Simulation summary

- rutile TiO2 (space group P42/mnm), Os on Ti's site, charge +1, spin 3/2, about D2h symmetry, nucleus: Os with 6 O at 1.94 to 1.96 Å, part of the defect and with the most spin: HSE06 (remark: transition-metal guests' couplings missed their lab check; much of the isotropic part may be the PAW potential's error; the PAW potential made test molecules' isotropic parts too large; the orbital term is left out, and may be large; the isotropic part lacks core polarization; in a test radical the isotropic part was over 25% off the all-electron value) ¹⁸⁹Os isotropic hyperfine coupling constant -314 MHz
- monoclinic hafnium(IV) oxide (space group P2₁/c, #14), osmium on the hafnium site (Os_Hf), charge +1, spin 3/2, about C1 symmetry, nucleus: Os with 6 O at 1.89 to 2.05 Å, part of the defect and with the most spin: HSE06 (remark: transition-metal guests' couplings missed their lab check; much of the isotropic part may be the PAW potential's error; the PAW potential made test molecules' isotropic parts too large; the orbital term is left out, and may be large; the isotropic part lacks core polarization; in a test radical the isotropic part was over 25% off the all-electron value) ¹⁸⁹Os isotropic hyperfine coupling constant -305 MHz